First-principles data

compound, symmetry, functional, remark, highest-frequency Γ mode without LO–TO splitting [cm-1]
MgO₂, Pa3̄, r²SCAN, without LO-TO splitting, 909